{"compound": "Ba2CrOsO6", "space_group": "R-3m", "method": "r2SCAN meta-GGA", "largest local moment [Bohr magnetons]": 2.18, "magnetization [T]": 0.00}
{"compound": "FeRuO3F2", "space_group": "Cc", "method": "r2SCAN meta-GGA", "largest local moment [Bohr magnetons]": 3.81, "magnetization [T]": 0.00, "lowest energy among non-FM spin configurations, referenced to FM [meV per magnetic atom]": -130.7}
{"compound": "BiNi3O6", "space_group": "Cmcm", "method": "r2SCAN+rVV10", "remark": "the magnetic order is undecided", "largest local moment [Bohr magnetons]": 0.97, "magnetization [T]": 0.29, "lowest energy among non-FM spin configurations, referenced to FM [meV per magnetic atom]": 2}
{"compound": "Sr2FeIrO6", "space_group": "C2/m", "method": "r2SCAN meta-GGA", "remark": "the magnetic order is undecided", "largest local moment [Bohr magnetons]": 3.81, "magnetization [T]": 0.47, "magnitude of the spin polarization at the Fermi level [%]": 100, "lowest energy among non-FM spin configurations, referenced to FM [meV per magnetic atom]": 3}
{"compound": "NiMnO(SO4)", "space_group": "Imma", "method": "r2SCAN meta-GGA", "largest local moment [Bohr magnetons]": 4.05, "magnetization [T]": 0.00, "lowest energy among non-FM spin configurations, referenced to FM [meV per magnetic atom]": -68}
{"compound": "Ti2VH6", "space_group": "I4/mmm", "method": "r2SCAN meta-GGA", "largest local moment [Bohr magnetons]": 1.12, "magnetization [T]": 0.31, "magnitude of the spin polarization at the Fermi level [%]": 20, "lowest energy among non-FM spin configurations, referenced to FM [meV per magnetic atom]": 7}
{"compound": "TiNbO2", "space_group": "P4mm", "method": "r2SCAN meta-GGA", "largest local moment [Bohr magnetons]": 0.13, "magnetization [T]": 0.05, "magnitude of the spin polarization at the Fermi level [%]": 28}
{"compound": "Be2Fe(PO4)2", "space_group": "C2", "method": "r2SCAN+U", "remark": "the magnetic order is undecided", "largest local moment [Bohr magnetons]": 3.49, "magnetization [T]": 0.34, "lowest energy among non-FM spin configurations, referenced to FM [meV per magnetic atom]": 0.0}
{"compound": "Ca3MnO4", "space_group": "C2/m", "method": "r2SCAN+U", "largest local moment [Bohr magnetons]": 4.30, "magnetization [T]": 0.00, "lowest energy among non-FM spin configurations, referenced to FM [meV per magnetic atom]": -13}
{"compound": "Ba2BiFeO6", "space_group": "Fm-3m", "method": "r2SCAN+U", "largest local moment [Bohr magnetons]": 3.93, "magnetization [T]": 0.00, "lowest energy among non-FM spin configurations, referenced to FM [meV per magnetic atom]": -127}
{"compound": "LiMnVS3", "space_group": "R3c", "method": "r2SCAN meta-GGA", "largest local moment [Bohr magnetons]": 4.04, "magnetization [T]": 0.00, "magnitude of the spin polarization at the Fermi level [%]": 0.0, "lowest energy among non-FM spin configurations, referenced to FM [meV per magnetic atom]": -4}
{"compound": "LiMn2FeO4", "space_group": "Pmn2_1", "method": "r2SCAN meta-GGA", "largest local moment [Bohr magnetons]": 3.84, "magnetization [T]": 0.61, "lowest energy among non-FM spin configurations, referenced to FM [meV per magnetic atom]": -325}
{"compound": "YbPt5P", "space_group": "P4/mmm", "method": "r2SCAN meta-GGA", "largest local moment [Bohr magnetons]": 0.65, "magnetization [T]": 0.07, "magnitude of the spin polarization at the Fermi level [%]": 78, "lowest energy among non-FM spin configurations, referenced to FM [meV per magnetic atom]": 2.1}
{"compound": "KBaRuO4", "space_group": "P4/nmm", "method": "r2SCAN+rVV10", "largest local moment [Bohr magnetons]": 1.26, "magnetization [T]": 0.00, "lowest energy among non-FM spin configurations, referenced to FM [meV per magnetic atom]": -84}
{"compound": "GdFe4Si4", "space_group": "P4/nmm", "method": "r2SCAN meta-GGA", "largest local moment [Bohr magnetons]": 7.07, "magnetization [T]": 0.90, "magnitude of the spin polarization at the Fermi level [%]": 42, "lowest energy among non-FM spin configurations, referenced to FM [meV per magnetic atom]": 15}
{"compound": "Ba2TiReO6", "space_group": "R-3m", "method": "r2SCAN+U", "largest local moment [Bohr magnetons]": 1.15, "magnetization [T]": 0.00}